With HSE03, we obtain for Sr$_2$Ca$_4$P$_3$At$_3$ (C2/m) (remark: doubtful: it includes the strain energy of another functional's geometry) an energy of mixing ΔE$_{mix}$ (reference states: Sr$_2$PAt and Ca$_2$PAt, both in space group R$\bar{3}$m) of 5.723 meV atom⁻¹.